Calculated properties

Q: What does RPBE ΔSCF on r2SCAN+rVV10 geometries give for a surface Ru atom (bonded to 6 Al and 4 Ru, and to O of the adsorbate; 0.1 Å above the adsorbate-free surface's top heavy atom) beside reacted MoO2Cl2 (split into Cl2MoO (on Al and Ru) and O (on Al and Ru)) on clean RuAl(110) (at a coverage of 1.00/nm²) (remark: its lab check passed, but had no case like this; other products may be lower)?
A: The core-level Ru 3d5/2 binding-energy shift (relative to the substrate's own line) is 0.03 eV.